Computed values

Within r²SCAN on r²SCAN+rVV10 geometries, a surface O atom (bonded to H and Al; accepting an H bond from O, donating an H bond to Cl; 0.1 Å below the adsorbate-free surface's top heavy atom) beside reacted HfCl4 (split into Cl3Hf (on O) and Cl (with no bond to the surface)) on OH/H2O-terminated AlN(0001) (3:1, one adsorbate on each top Al atom) (at a coverage of 1.00/nm²) (remark: the slab has an unscreened polarization field; the surface is metastable, as it has a lower form; other products may be lower) is found to have a Bader atomic charge q(O) in the electronic ground state of -1.48 e and a net Bader charge of the core-ionized oxygen atom, core-hole charge included of -0.87 e.